Calculated properties

Al1 As2 Ga1 In2 P2 (Cm); DFT-HSE06; mean separation ⟨d⟩ between indium and its 4 closest neighbors 2.562 Å; mean separation ⟨d⟩ between gallium and its 4 closest neighbors 2.473 Å
Ba2 La4 O7 S1 (R3m), (0001) plane strained biaxially by +4.5%, remaining dimensions unchanged; DFT-HSE06; calculated minimum direct energy gap 4.434 eV; strain energy 46.45 meV/atom; average in-plane stress (tensile positive) 6.793 GPa
Cu3 In3 Nb1 Ta1 (P4mm); DFT-PBEsol; formation enthalpy 0.2 eV per atom
Ca1 Cd2 Sb2 (C2/m); DFT-PBEsol; K_0 45 GPa
C4 Nb1 Ti2 W1 (R3m); AM05 (remark: doubtful: it includes the strain energy of another functional's geometry); formation enthalpy -0.6 eV per atom
cubic double perovskite Sr2AlTaO6; SevenNet-0+D3(BJ) (machine-learned potential) (remark: without LO-TO splitting); highest phonon wavenumber at q = 0 (without LO–TO splitting) 867 cm⁻¹
4H-Ag, [11-20] axis strained uniaxially by -2.4%; DFT (LDA); lowest optical-branch frequency at the BZ center (negative for an imaginary mode) 51.66 cm⁻¹
In5As4Sb (R3m); DFT-PBEsol (remark: without LO-TO splitting); highest phonon wavenumber at q = 0 (without LO–TO splitting) 216 cm⁻¹